{"compound": "Mg2In2S3Te2", "space_group": "P-3m1, #164", "method": "LDA", "hole eff. mass (directional harmonic avg.) [mₑ]": 0.241}
{"compound": "MgCd2Zn2O5", "space_group": "P1, #1", "system": "-3% equibiaxial strain in (001), other strain components zero", "method": "r²SCAN", "remark": "doubtful", "hole eff. mass (directional harmonic avg.) [mₑ]": 0.654}
{"compound": "K3AuGe4", "space_group": "Pmmn", "method": "GGA-PBEsol", "hole eff. mass (directional harmonic avg.) [mₑ]": 0.496}
{"compound": "CdPtF6", "space_group": "P-31c, #163", "method": "r²SCAN", "remark": "doubtful", "hole eff. mass (directional harmonic avg.) [mₑ]": 6.182}